Q: What does r2SCANh give for Zr3Mo8SiO32 [P1] (spin polarization neglected)?
A: The mean atomic volume is 12.8 Å^3/atom.

Task: estimate the r²SCAN result for defect chalcopyrite HgGa2Te4 [I-4].
Answer: mean atomic volume 32.7 Å^3/atom